{"compound": "Si(100)-(2×1), with one F on each dimer atom", "system": "surface F atom (bonded to Si, and to Al of the adsorbate; 0.1 Å above the adsorbate-free surface's top heavy atom) beside intact adsorbed AlMe3, coverage 0.85 per nm²", "method": "r2SCAN+rVV10", "remark": "at best metastable, as a reacted form is lower", "length of the F–Si bond [Å]": 1.66, "d(F–Al_ads) [Å]": 2.07}
{"compound": "hexagonal germania", "system": "complex formed by a F dopant on an O site and a Si dopant on a Ge site, C1 geometry, q = +1", "method": "HSE06 at r2SCAN's lattice", "fluorine–silicon bond distance in the defect center [Å]": 1.582}
{"compound": "β-Si3N4(0001) with 6.0 F and 6.0 NH per nm²", "system": "surface F atom (bonded to Si, and to Al of the adsorbate; level with the adsorbate-free surface's top heavy atom) beside intact adsorbed AlEt3, coverage 0.67 per nm²", "method": "r2SCAN+rVV10", "remark": "at best metastable, as a reacted form is lower", "length of the F–Si bond [Å]": 1.63, "d(F–Al_ads) [Å]": 2.12}